Simulation summary

formula  space group  case  theory  remark  result
In₃AlAs₄  P-43m  K_In, ordered phase of the alloy  DFT-HSE06  a further charge may be stable  maximum stable charge state 0.00 e
galena (PbS)  Fm-3m  interstitial Au  r2SCAN+rVV10 with HSE06 band edges  a lower state may be missing; this method missed its lab check  maximum stable charge state 1 e; q_min (lowest stable charge state) 0.00 e
luzonite Ga₃AlAs₄  -  Pᵢ, ordered phase of the alloy  r2SCAN with HSE06 band edges  a lower state may be missing  maximum stable charge state 1 e; q_min (lowest stable charge state) -1 e
zinc-blende cadmium sulfide  -  Pb_Cd  DD-RSH-CAM  a further charge may be stable  maximum stable charge state 2 e; q_min (lowest stable charge state) 0.00 e
InAl₃As₄  P-43m  Clᵢ, ordered phase of the alloy  DFT-HSE06  a lower state may be missing; this method missed its lab check  maximum stable charge state 1 e; q_min (lowest stable charge state) -1 e
GaAlSb2  P-4m2  interstitial Zn, an ordered alloy  DFT-HSE06  a further charge may be stable; a lower state may be missing; this method missed its lab check  maximum stable charge state 1 e; q_min (lowest stable charge state) 0.00 e
InAl₃P₄  P-43m  Ti_In, ordered phase of the alloy  r2SCAN with HSE06 band edges  this method missed its lab check  maximum stable charge state 1 e; q_min (lowest stable charge state) -1 e
Ge₄Se₃S  P-1  K_Ge, ordered alloy, host site 2i (neighbors: 1 × S, 2 × Se, ⟨d⟩ = 2.53 Å)  r2SCAN+rVV10 with HSE06 band edges  this method missed its lab check  maximum stable charge state 0.00 e; q_min (lowest stable charge state) -1 e
rutile germanium dioxide  -  Nb_Ge  DD-RSH-CAM  a further charge may be stable; this method missed its lab check  maximum stable charge state 1 e; q_min (lowest stable charge state) 0.00 e
MgZnSe2  P-4m2  interstitial Ru, an ordered alloy  r2SCAN+rVV10 with HSE06 band edges  a lower state may be missing  maximum stable charge state 2 e
zinc-blende AlP  F-43m  Pb on Al's site  r2SCAN with HSE06 band edges  a further charge may be stable; this method missed its lab check  maximum stable charge state 1 e; q_min (lowest stable charge state) 0.00 e
MgZnO₂  Pmc2₁  La_Zn, ordered phase of the alloy  DFT-HSE06  a further charge may be stable; this method missed its lab check  maximum stable charge state 1 e; q_min (lowest stable charge state) 0.00 e
α-silicon nitride  P31c  C_Si, Wyckoff position 6c, coordinated by 4 N at an average distance of 1.74 Å  r2SCAN with HSE06 band edges  -  maximum stable charge state 1 e
c-boron phosphide  -  Pt_B  r2SCAN with HSE06 band edges  a charge may not be stable  maximum stable charge state 2 e
Ga7AlAs8  F-43m  interstitial B, an ordered alloy  DD-RSH-CAM  a lower state may be missing; a charge may not be stable; the guest may have taken a host atom's site; this method missed its lab check  maximum stable charge state 3 e
orthorhombic lead zirconate  -  Sr_Zr  r2SCAN with HSE06 band edges  a further charge may be stable  maximum stable charge state 0.00 e; q_min (lowest stable charge state) -2 e